DFT results

With GGA-PBE, we obtain for a neutral As vacancy (site 3 of 3) in In5As3Sb2 in Cm (30-atom cell, from the pure elements) (remark: doubtful: it includes the strain energy of another functional's geometry) an E_f of 1.47 eV.

With PET-OMat-S (machine-learned potential), we obtain for a neutral W vacancy (V_W) in WMo₂Si₆ in C222 (relative to the pure elements, supercell of 36 atoms) an E_f of 2.45 eV.

With GGA-PBEsol, we obtain for a neutral Co interstitial in CoNi2S4 in I41/amd (28-atom cell, from the pure elements) an E_f of 0.14 eV.

With GGA-PBE, we obtain for a neutral As vacancy (V_As) (site 3 of 4) in ordered In₀.₄Al₀.₆As₀.₈Sb₀.₂ in R3m (relative to the pure elements, supercell of 30 atoms) (remark: doubtful: it includes the strain energy of another functional's geometry) an E_f of 2.18 eV.

With GGA-PBEsol, we obtain for a neutral As-on-In antisite (As_In) (next to 6 Sb) in In₃AsSb₂ in P3̄m1 (relative to the pure elements, supercell of 24 atoms) an E_f of 0.14 eV.

With PBEsol+D3, we obtain for a neutral Ag vacancy in AgCuO in Cmme (24-atom cell, from the pure elements) (remark: doubtful: it includes the strain energy of another functional's geometry) an E_f of 1.54 eV.

With rVV10, we obtain for a neutral Ta vacancy (V_Ta) (site 1 of 2) in 6R-TaS₂ (supercell size: 24 atoms, chemical potential limit: S-rich) an E_f of 0.78 eV.

Calculations on a neutral Si vacancy (V_Si) (next to 2 Co and 2 Ni) in Co₃NiSi₈ in Pmmm (relative to the pure elements, supercell of 24 atoms) with GGA-PBEsol yield an E_f of 2.42 eV.

Calculations on a neutral Cd-on-Zn antisite (Cd_Zn) in ordered Cd₀.₅Zn₀.₅Te in P3m1 (relative to the pure elements, supercell of 36 atoms) with optB88-vdW (remark: doubtful: it includes the strain energy of another functional's geometry) yield an E_f of 0.15 eV.

With SevenNet-l3i5 (machine-learned potential), we obtain for a neutral P-on-Al antisite (P_Al) in In₂AlP₃ in P3m1 (relative to the pure elements, supercell of 24 atoms) an E_f of 2.23 eV.

With r2SCAN meta-GGA, we obtain for a neutral O vacancy (V_O) (next to 1 Ge and 2 Sn) in ordered Sn₀.₅Ge₀.₅O₂ in P2/c (relative to the pure elements, supercell of 24 atoms) an E_f of 4.52 eV.

With GGA-PBEsol, we obtain for a neutral O vacancy (V_O) (site 4 of 8) in Ga₃AlGeO₈ in Cm (relative to the pure elements, supercell of 26 atoms) an E_f of 4.29 eV.